Q: What does harmonic transition-state theory on optB88-vdW//rev-vdW-DF2 give for the dissociation of adsorbed RhH(PF<sub>3</sub>)<sub>4</sub> into adsorbed Rh(PF<sub>3</sub>)<sub>4</sub> and H on H-precovered Rh(111) (7.6 H atoms per nm²) (slab cell with a surface area of 1.57 nm²) (remark: the same calculation in rev-vdW-DF2 missed its lab check on clean surfaces' barriers; may be too fast, as any rise to the separated fragments isn't counted)?
A: The log10(k<sub>1</sub>/s⁻¹), forward step, T = 200 °C is 11.4, the log10(k<sub>1</sub>/s⁻¹), forward step, T = 300 °C is 11.7, the log10(k<sub>1</sub>/s⁻¹), forward step, T = 400 °C is 11.9 and the base-10 logarithm of the reaction probability per incident gas molecule at 300 °C, if not blocked by the layer is 0.0.